| formula | system | functional | remark | result |
|---|---|---|---|---|
| F-terminated Si(100)-(2×1), one F per dimer atom | etch step (*Si)2SiF2 + HF(g) → (*Si)SiF3 + *SiH (HF breaking the Si-Si back bond; once the site has reacted with 1 F2), 1.18 nm² slab cell | RPBE//r²SCAN+rVV10 | not checked against measurements | adsorption energy E_ads prior to reaction, with negative values for exothermic adsorption 0.08 eV; reaction energy ΔEr from the isolated reactants to the product -0.76 eV |
| hydroxylated α-cristobalite SiO₂(101) with 4.9 single silanols per nm² | reaction O-H* + SiHCl3 → O-SiHCl2* + HCl (first ligand exchange), in-plane supercell area 1.63 nm² | ωB97M-V//r²SCAN+rVV10 | not checked against measurements | E_ads of the unreacted molecule (negative = bound) -0.46 eV; reaction energy from separated reactants to separated products -0.44 eV; reaction energy to the adsorbed product state, referenced to the separated reactants, before desorption -0.78 eV; energy cost of desorbing the gaseous product from the surface 0.35 eV |